1. CrCuAl2 (space group #123), substitutional Mn impurity at the Cr site (Mn_Cr), 1 in 8: r2SCAN+rVV10 near-Fermi-level density of states (DOS, window half-width ≈ 0.4 eV) 0.447 states/eV per atom, degree of spin polarisation around E_F 11.28 %, largest atomic spin magnetic moment 3.145 μB
2. Ti4Fe5Ga (space group #123): PET-OMat-S (machine-learned potential) softest optical mode frequency at q = 0 (negative if unstable) 74.10 1/cm